crystal, symmetry, case, method, remark, energy of the pair relative to the two isolated defects [eV]
Ir7SbSi10, "Cm, monoclinic", close pair, SCAN+rVV10, doubtful: it includes the strain energy of another functional's geometry, -0.266
Mg19Sn2In3, "P1, triclinic", close pair, MACE-MPA-0 (machine-learned potential), -, 0.125
TiSn3SAsSe6, "Cm, monoclinic", far pair, HISS, doubtful: it includes the strain energy of another functional's geometry, 0.217
TaTi7N4, "C2/m, monoclinic", far pair, PBEsol, doubtful, 0.061
Mg6Cd15Sb2Te19, "P1, triclinic", far pair, r2SCAN, doubtful, 0.505
Mg2Ga10B3N3P12, "Cm, monoclinic", far pair, PBEsol, "doubtful: the cells may differ in a second way, such as a distortion that only some of them made, so their differences needn't come from the stated change", 1.734
Co2S25, P1, middle pair, LDA, doubtful: it includes the strain energy of another functional's geometry, -2.737
NaHg5S6, "P1, triclinic", close pair, r2SCAN+SOC, doubtful: it includes the strain energy of another functional's geometry, -0.258
Ag10Au2AlSn3, Pmm2, far pair, CHGNet 0.3.0 (machine-learned potential), -, 0.174
BiSb11Te12, "Pm, monoclinic", close pair, HSE06+D3(BJ), doubtful: it includes the strain energy of another functional's geometry, -0.004
TlPb5Sn2S4Se4, P1, middle pair, PET-OMat-S (machine-learned potential), -, 0.354
Zr3Ti5PN7, C222, middle pair, r2SCAN, doubtful, 0.630
ordered Li5GaSe0.5S3.5, "Pm, monoclinic", far pair, r2SCAN+SOC, doubtful: it includes the strain energy of another functional's geometry, -0.009
Pt9Ge5As, "P21/m, monoclinic", middle pair, HSE06, doubtful: it includes the strain energy of another functional's geometry, 0.005
Pt16Au2Ag9, "Cm, monoclinic", middle pair, EAM (force field), -, -0.052
Al4GaB7P12, "P3m1, trigonal", far pair, SCAN+rVV10, doubtful: it includes the strain energy of another functional's geometry, -0.607
La6Pd9Au3Si2Sb10, "P1, triclinic", middle pair, r2SCAN, doubtful: the reference from which the result counts may be unsound, -0.156
ordered Zr1.75Ti0.25Co, "Imma, orthorhombic", far pair, rev-vdW-DF2, doubtful: it includes the strain energy of another functional's geometry, 0.076
Cr7Ge, "P4/mmm, tetragonal", middle pair, r2SCAN, doubtful: the reference from which the result counts may be unsound, 4.214
Hf4Zn5GaAl6, "Fmmm, orthorhombic", middle pair, PET-OMAD-S (machine-learned potential), -, 0.036
Ba7Tl12Zn2S14, "P1, triclinic", middle pair, r2SCAN+rVV10, -, -0.471
InAg8Te6, "P1, triclinic", far pair, HISS, doubtful: it includes the strain energy of another functional's geometry, 0.431
Nb9Pd25Ge2, "Cm, monoclinic", close pair, HSE06, doubtful: it includes the strain energy of another functional's geometry, 1.183
MgCd5Zn6S9Se3, "Cm, monoclinic", far pair, optB88-vdW+U, doubtful: it includes the strain energy of another functional's geometry, 0.219